Simulation summary

| formula | space group | case | method | remark | luminescence band width at 0 K for capture of an electron by the defect with charge +1 [eV] | FWHM at 0 K of the luminescence from hole capture by a centre of charge 0 [eV] |
|---|---|---|---|---|---|---|
| C | #227 | rhenium substitutional, net spin 2 μB at charge +1 and 1 μB at charge 0 | DFT-HSE06 | such values missed their lab check | 0.14 | 0.13 |